Computed values

## ilmenite-type MgSnO3, (11-20) facet, t_film = 7.9 Å
rigid-ion Morse (force field) results
surface energy per unit area: 1.92 J m-2

## GaAl3As3Sb (space group Cm), (010) facet, t_film = 8.1 Å
MACE-MPA-0+D3(BJ) (machine-learned potential) results
surface energy per unit area: 0.80 J m-2

## InSb, (110) facet, t_film = 14.1 Å
PET-MAD-S 1.6 (machine-learned potential) results
surface energy per unit area: 0.47 J m-2

## Co2AlSi2 (space group P-3m1), (0001) surface, 13.9 Å film
GGA-PBE results
surface energy per unit area: 1.61 J m-2

## InAlAsSb (space group R3m), (11-20) facet, t_film = 3.9 Å
MACE-MPA-0 (machine-learned potential) results
surface energy per unit area: 0.21 J m-2

## WN (space group P6_3mc), (10-10) facet, t_film = 7.5 Å
r2SCAN+SOC results
remark: doubtful: it includes the strain energy of another functional's geometry
surface energy per unit area: 1.43 J m-2

## MgAl2 (space group P-3m1), (11-20) facet, t_film = 5.9 Å
SevenNet-l3i5 (machine-learned potential) results
surface energy per unit area: 0.63 J m-2

## rock-salt LiI, (110) facet, t_film = 4.2 Å
LDA results
remark: doubtful: it includes the strain energy of another functional's geometry
surface energy per unit area: 0.23 J m-2